Simulation summary

At the r2SCAN level, LiAs (P4/mmm) shows a calculated E_gap of 0.00 eV.
According to PBE, PdRu3Ge2Si2 (Pm) (on the lattice of PdNi3Ge2Si2) has a mean nearest-neighbour distance of 2.400 Å and an average distance from the Ru site to its 10 nearest neighbors of 2.588 Å.